DFT results

According to PBEsol+U, the Cd-Ag compound CdAg5 (#216) has a cell volume per atom of 18.3 Å^3/atom. At the AM05 level, the Zr-Ag compound ZrAg3 (#194) shows a cell volume per atom of 18.2 Å^3/atom.